O vacancy decorated with 2 F atoms near the amorphous SiO₂/amorphous InGaZnO₄ interface, 0.8 Å deep in a-InGaZnO₄, measured from interface 1 by HISS (remark: one site in one model; shallow levels aren't counted; includes a wider rearrangement of the stack) => equilibrium trap charge state with EF at Ev of a-InGaZnO₄ 2 e, charge state of lowest formation energy at the conduction band minimum of amorphous InGaZnO₄ 0.00 e